WSe<sub>2</sub> grown at 1000 °C (anion share 0.6) with Ta at a doping level of 10^19.4 cm⁻³ by VASP (PBEsol with hybrid band edges) → base-10 logarithm of the hole concentration per cm³ 18.40, acceptor level above the valence band maximum 0.158 eV, chemical potential excess over saturation -0.801 eV
GaAs incorporating 35% GaP and 10^18.8 magnesium atoms per cm³, grown at 1000 °C with anion share 0.75 under a hydrogen pressure of 10^−1 bar and subsequently heat-treated at 475 °C by VASP (PBEsol with hybrid band edges) → base-10 logarithm of the hole concentration per cm³ 18.76, acceptor level above the valence band maximum 0.0269 eV, chemical potential excess over saturation -0.102 eV
MoS<sub>2</sub> grown at 1100 °C (anion share 0.85) with Nb at a doping level of 10^20.5 cm⁻³ by VASP (PBEsol with hybrid band edges) → base-10 logarithm of the hole concentration per cm³ 20.50, acceptor level above the valence band maximum 0.177 eV, log₁₀(solubility/cm⁻³) 20.52, chemical potential excess over saturation -0.0160 eV
Al-doped 4H-SiC (N_Al = 10^19.1 cm⁻³, T<sub>growth</sub> = 1900 °C, anion share = 1) by VASP (PBEsol with hybrid band edges) → base-10 logarithm of the hole concentration per cm³ 16.73, base-10 logarithm of the compensating charge per cubic centimeter 15.5, chemical potential excess over saturation -0.641 eV
GaSe grown at 900 °C (anion share 1) with P at a doping level of 10^18.35 cm⁻³ by our DFT code (r²SCAN) → base-10 logarithm of the hole concentration per cm³ 17.21, base-10 logarithm of the compensating charge per cubic centimeter 14.53, log₁₀(solubility/cm⁻³) 18.24, chemical potential excess over saturation 0.0416 eV
GaSb grown at 700 °C (anion share 0.65) with Zn at a doping level of 10^19.4 cm⁻³ by VASP (PBEsol with hybrid band edges) → base-10 logarithm of the hole concentration per cm³ 19.40, acceptor level above the valence band maximum 0.0107 eV, base-10 logarithm of the compensating charge per cubic centimeter 16.11, chemical potential excess over saturation -0.501 eV
SnSe grown in a hydrogen ambient (10^−2 bar, 300 °C, anion share 1) with Na at a doping level of 10^19.03 cm⁻³ and given a post-growth anneal at 250 °C by our DFT code (r²SCAN) → base-10 logarithm of the hole concentration per cm³ 19.43, log₁₀(solubility/cm⁻³) 19.93, chemical potential excess over saturation -0.184 eV
AlSb grown in a hydrogen ambient (10^−1 bar, 500 °C, anion share 0.6) with Zn at a doping level of 10^19.35 cm⁻³ and given a post-growth anneal at 400 °C by VASP (PBEsol with hybrid band edges) → base-10 logarithm of the hole concentration per cm³ 19.32, base-10 logarithm of the compensating charge per cubic centimeter 17.75, chemical potential excess over saturation 0.0860 eV
GaAs grown in a hydrogen ambient (10^−1 bar, 550 °C, anion share 0.4) with Zn at a doping level of 10^18.3 cm⁻³ and given a post-growth anneal at 475 °C by VASP (PBEsol with hybrid band edges) → base-10 logarithm of the hole concentration per cm³ 18.30, base-10 logarithm of the compensating charge per cubic centimeter 12.92, chemical potential excess over saturation -0.270 eV
MoS<sub>2</sub>–WS<sub>2</sub> alloy (5% WS<sub>2</sub>) with niobium and oxygen doping levels of 10^20.6 and 10^16.3 cm⁻³, respectively, grown at 1100 °C (anion share 0, hydrogen pressure 10^−4 bar) and post-annealed at 675 °C by our DFT code (r²SCAN) (remark: hydrogen from H2 or its compound with the anion, whichever gives it the lower chemical potential) → base-10 logarithm of the hole concentration per cm³ 20.60, log₁₀(solubility/cm⁻³) 20.29, chemical potential excess over saturation 0.206 eV
sample of ZnTe grown at 770 °C (anion share 0.96) with 10^18.85 Li and 10^20.7 S dopant atoms per cubic centimeter by VASP (PBEsol with hybrid band edges) → base-10 logarithm of the hole concentration per cm³ 18.31, base-10 logarithm of the compensating charge per cubic centimeter 18.34, chemical potential excess over saturation 0.0540 eV
solid solution of 20 mol% CuBr in CuI, Zn-doped at a level of 10^15 cm⁻³, after growth at 260 °C with anion share 0.92 by VASP (PBEsol with hybrid band edges) → base-10 logarithm of the hole concentration per cm³ 18.82, base-10 logarithm of the compensating charge per cubic centimeter 17.46